PBEsol run on RhCu2Al4 (#65) (remark: without LO-TO splitting) finished: maximum zone-center phonon frequency (no LO-TO splitting) = 377 1/cm
DD-PBE0 run on K2YO6I (#225), under biaxial strain of +2% in the (001) plane finished: calculated band-gap energy = 5.35 eV
r²SCAN run on MoGa3 (#221) finished: mass per unit volume = 8.257 g cm⁻³, mean nearest-neighbour (NN) spacing = 2.789 Å, cell parameter a = 3.944 Å, mean distance d_avg of the 12 nearest atoms from the Ga site = 2.789 Å
MACE-MPA-0+D3(BJ) (machine-learned potential) run on GeF4 (#217) finished: lowest zone-centre optic mode frequency (negative when imaginary) = 100.0 1/cm
r²SCAN run on Ba2Sn3O8 (C2/m), +0.75% biaxial strain in the (001) plane finished: volume per atom = 16.3 Å^3/atom
WC run on MgCN2 (R-3m), +2% biaxial strain in the (0001) plane finished: calculated band-gap energy = 3.85 eV
rSCAN run on ordered WSi0.5Ge0.5 (#65) finished: electronic density of states near the Fermi level (within about 0.2 eV) = 0.621 states/eV per atom, Fermi velocity averaged over the Fermi surface = 6.901 10⁵ m/s
PBEsol run on CaGa2Bi2O7 (#155) finished: lowest zone-centre optic mode frequency (negative when imaginary) = -78.79 1/cm, average ε∞ = 4.105, direction-averaged n(0) = 2.026, birefringence n∥ − n⊥ relative to the optic axis = -0.182